First-principles data

compound & symmetry & system & theory & calculated band gap [eV] & measured \\
\hline
PdAg2GaF6 & P-1 & (110) surface, 12.9 Å film & r2SCAN & 0.00 & - \\
AlB3N3P & Imm2 & - & rev-vdW-DF2 & 0.00 & - \\
RbScO2 & I-42d, no. 122 & (110) facet, 6.3 Å slab & HSE06 & 3.82 & - \\
SrCa3Zn2 & P4mm, no. 99 & (110) facet, 7.9 Å slab & HSE06 & 0.00 & - \\
SiO2 (silicon dioxide) & P6_322, no. 182 & - & DD-RSH-CAM & 10.82 & SiO2 (phase not stated): band gap 9.0 eV (indirect) \\
Pt3Pd & P6_3/mmc, no. 194 & (0001) facet, 4.6 Å slab & HISS & 0.00 & - \\
In3SnBi & C2/m & (100) surface, 11.4 Å film & HSE12s+SOC & 0.00 & - \\
LaYCu2Si2 & - & (11-20) film, about 8 Å thick (on the ordered crystal's own axes), with Ni for the outermost Cu & HSE06 & 0.00 & - \\